Formula, Symmetry, Case, Functional, Remark, Result
Ag2NiSn(100), #129, film thickness 6.3 Å, DFT (PBEsol), doubtful, density of states within about 0.2 eV of the Fermi energy 0.511 states/eV per atom
GaAlS3, C2/m, "(001) surface, 13.8 Å film", HSE06@PBE, -, theoretical band-gap energy 2.36 eV
Ni2PI(010), #8, film thickness 5.6 Å, DFT (PBE), -, density of states within about 0.2 eV of the Fermi energy 0.687 states/eV per atom
CoNiGeSi(010), #31, film thickness 15.9 Å, DFT (LDA), doubtful: it includes the strain energy of another functional's geometry, specific surface energy 2.65 J m⁻²